DFT results

Calculations on YTiSbO₆ (space group P312, no. 149) with DFT (r2SCAN) yield an average Bader volume of Y of 12.9 Å^3, an average Bader volume of Ti of 6.8 Å^3, an average Bader volume of Sb of 8.8 Å^3 and an average Bader volume of O of 14.0 Å^3.